Within r2SCAN meta-GGA, Hf6CuTe2(10-10) (space group P-62m, hexagonal) (13.0 Å film) is found to have a workfunction of 3.73 eV.

The (110) surface of Ta2Mo3 (space group P4/mmm) (9.0 Å film) was studied in HSE12s, where its workfunction equals 4.61 eV.